CH₃C(O)C(CH)CH₂* dissociation to CH₂C(CH)C(CH₂)O* + H* at the (101̄1) surface of ruthenium was studied in RPBE//rev-vdW-DF2, where its activation barrier relative to the adsorbed reactant equals 0.66 eV. Within optB88-vdW//rev-vdW-DF2, the reaction Mo(CH2CHCH2)(Cp)* → Mo(CH2CHCH2)* + (Cp)* on Mo(110) (remark: the same calculation in rev-vdW-DF2 missed its lab check; close to its periodic image, so may depend on the cell's size; DFT didn't follow the whole path) is found to have an activation barrier relative to the adsorbed reactant of 0.92 eV.